First-principles data

Task: estimate the r²SCAN result for Fe7Co4Ga [P-1, No. 2].
Answer: electron occupation of the 3d subshell per iron atom 6.7, occupied Fe 3d band center relative to the Fermi level -2.88 eV, electron occupation of the 3d subshell per cobalt atom 7.7, occupied Co 3d band center relative to the Fermi level -2.89 eV, electron occupation of the 4s subshell per gallium atom 1.3 and occupied Ga 4s band center relative to the Fermi level -7.85 eV

Task: estimate the r2SCAN+U result for CaCr(PO4)2 [P-3, No. 147].
Answer: electron occupation of the 3d subshell per chromium atom 3.9, barycentre of the filled part of the Cr 3d band referenced to the valence band edge E_v -3.26 eV, electron occupation of the 3p subshell per phosphorus atom 1.0, barycentre of the filled part of the P 3p band referenced to the valence band edge E_v -5.26 eV, electron occupation of the 2p subshell per oxygen atom 5.0 and barycentre of the filled part of the O 2p band referenced to the valence band edge E_v -3.05 eV

Q: What does r2SCAN+U shifted to the HSE06 gap give for KBaMnO4 [Pnma, No. 62]?
A: The n_a(589 nm) is 1.95, the b-axis refractive index at 589 nm is 1.96 and the c-axis refractive index at 589 nm is 1.94.

Task: estimate the r²SCAN result for V3Ru4Cu [R-3m].
Answer: bulk modulus K 266 GPa

Q: What does r²SCAN give for ordered Rb0.5Na0.5In2 [P6/mmm, No. 191]?
A: The volume is 32 A^3/atom.

Task: estimate the r2SCAN+rVV10 shifted to the HSE06 gap result for Ga2Te3 [P21/c, No. 14].
Answer: refractive index extrapolated to infinite wavelength 2.93, optical dielectric constant 8.56, n(589 nm) 3.50, optical birefringence (λ → ∞) 0.205, birefringence at 589 nm 0.507 and absorption threshold for vertical transitions at α = 1 μm⁻¹ 1.85 eV

Task: estimate the r²SCAN result for YPd8Ga4 [I4/mmm, No. 139].
Answer: yttrium electric field gradient (V_zz) 1.78 ×10²¹ V/m², EFG asymmetry (Y) 0.00, gallium electric field gradient (V_zz) 6.32 ×10²¹ V/m², EFG asymmetry (Ga) 0.08, absolute value of eQV_zz/h at the gallium nucleus 26.1 MHz and highest Ga NQR frequency 13.1 MHz

Q: What does r²SCAN give for Ba3Al2N4 [C2/c, No. 15]?
A: The density-of-states mass of conduction electrons is 1.2 m0, the N_C (300 K) is 3.5e+19 cm^-3, the energy offset of the second conduction band from the first is 0.26 eV, the effective mass (holes) is 1.7 m0, the valence-band density-of-states effective mass is 4.5 m0 and the effective density of states at the valence band edge at 300 K is 2.4e+20 cm^-3.